First-principles data

r2SCAN+rVV10 gives the (100) facet of copper gallium aluminum selenide (Cu2GaAlSe4) (I-4, No. 82) a surface energy per unit area of 0.96 J m-2.
r2SCAN+rVV10 predicts that the (001) surface of ThCr2Si2C (P4/mmm) has a surface energy per unit area of 2.16 J m-2.
DFT (r2SCAN) predicts that the (021) surface of CaCl2 (Pbca) has a surface energy per unit area of 0.31 J m-2.
DFT (PBEsol) predicts that the (311) surface of Sc2OsIr (Fm-3m) has a surface energy per unit area of 2.31 J m-2.
DFT (r2SCAN) predicts that the (10-11) facet of K-Ba-Pt compound KBa3Pt8 (R3m, No. 160) has a surface energy per unit area of 1.02 J m-2.
DFT (r2SCAN) gives the (110) surface of FeCoB (Fmmm) a surface energy per unit area of 2.64 J m-2.
DFT (r2SCAN) predicts that the (10-1) facet of sodium thallium barium oxide (NaTlBaO3) (C2/c, No. 15) has a surface energy per unit area of 0.57 J m-2.
DFT (r2SCAN) gives the (110) facet of Tm-Au compound TmAu4 (I4/m, No. 87) a surface energy per unit area of 1.18 J m-2.